{"formula": "H diffusion along the coincidence interface of Mo(110) with Si-terminated 3C-SiC(111)", "case": "6:5 supercell match, relative rotation 19.5°, with the strain (2.3% and 0.2%) applied to SiC", "xc": "DFT-PBEsol", "remark": "the same calculation in r2SCAN missed its lab check; an idealized interface", "barrier to interstitial diffusion of H along [-111] [eV]": 0.51, "barrier to interstitial diffusion of H along [1-12] [eV]": 0.51}